Na4LiI5 (R-3m, no. 166), V_I^× defect (site 2 of 3), 30-site supercell, all Δμ = 0 relative to the elemental phases | MACE-MPA-0 (machine-learned potential) | defect formation energy 2.73 eV
Mn2IrCo2NiGa2 (P-4m2), Cu substituting for Co (site 1 of 2), 1 in 8 | r2SCAN | length of lattice vector a 4.138 Å | unit-cell edge length c 5.828 Å | average distance from the dopant site to its 8 nearest neighbors 2.531 Å | change in cell volume per atom 0.959 %
BeAg2SnTeS3 (P1) | HSE06 | mixing energy relative to BeAg2SnS4 and BeAg2SnTe4 in the I-4 structure 22.24 meV/atom
SrCuGe (P-6m2, no. 187) | r2SCAN | average volume per atom 23.4 A^3/atom
TaN (I41md), (110) surface, 17.4 Å film | PBEsol | γ_surf 3.31 J/m²
MnAu2Zn, film with its surfaces parallel to the (110) planes, t ≈ 9 Å, outermost Au atoms replaced with Ag | PBEsol | WF 4.51 eV
MgZr2Rh (P4mm, no. 99), V_Zr^× defect (4-fold site), 32-site supercell, all Δμ = 0 relative to the elemental phases | PBEsol | defect formation energy 3.94 eV
CdHg4ZnS6(010) slab (Cm, no. 8), film 6.1 angstroms in thickness | LDA (remark: doubtful: it includes the strain energy of another functional's geometry) | γ_surf 0.40 J/m²